Calculated properties

Within r²SCAN, NbMo$_7$ (P4/mmm) (shear strain of +2.4% between the [100] and [001] directions) is found to have a DOS near E$_F$ (about ±0.2 eV) of 0.507 states/eV per atom, a strain energy E$_s$ of 2.889 meV per atom and a τ$_{shear}$ of 2.501 GPa. Within LDA, KIrS2 (R-3m) is found to have a lowest optical-branch frequency at the BZ center (negative for an imaginary mode) of 118.0 cm^-1. MgSc2Ir (P4/mmm) (-0.5% biaxial strain in the (110) plane) was studied in OFR2, where its DOS near E$_F$ (about ±0.2 eV) equals 0.582 states/eV per atom, its Fermi velocity averaged over the Fermi surface equals 3.937 10⁵ m/s, its strain energy E$_s$ equals 0.114 meV per atom and its average in-plane stress (tensile positive) equals -0.493 GPa. Within r2SCAN+D3(BJ), CH7P7O4 (Pc) (at 3 GPa) (remark: doubtful) is found to have an electron effective mass m* of 1.59 mₑ.